Task: estimate the DFT (r2SCAN) result for AlMo6Si [Pm-3, No. 200].
Answer: phonon-limited resistivity at 300 K 17.4 μΩ cm

Q: What does DFT (r2SCAN) give for NiNbGe [I4/mmm, No. 139]?
A: The phonon-limited resistivity at 300 K is 39.6 μΩ cm.

Q: What does DFT (r2SCAN) give for ZrTiB4 [P6/mmm] (2 + 2 superlattice)?
A: The phonon-limited resistivity at 300 K is 6.7 μΩ cm.

Q: What does DFT (r2SCAN) give for Ti3Ir2NiZnAl2 [Amm2] (remark: doubtful)?
A: The phonon-limited resistivity at 300 K is 161.4 μΩ cm.

Task: estimate the DFT-PBEsol result for Zr2YN3 [I4/mmm, No. 139].
Answer: phonon-limited resistivity at 300 K 17.6 μΩ cm

Task: estimate the DFT-PBEsol result for Ta2WCN2 [Amm2] (remark: doubtful).
Answer: phonon-limited resistivity at 300 K 21.8 μΩ cm

Q: What does DFT-PBEsol give for NiRu2Mo [P-6m2, No. 187] (under an applied pressure of 3 GPa)?
A: The phonon-limited resistivity at 300 K is 23.4 μΩ cm.

Q: What does DFT (r2SCAN) give for Zr2Hf [P-6m2, No. 187]?
A: The phonon-limited resistivity at 300 K is 47.1 μΩ cm.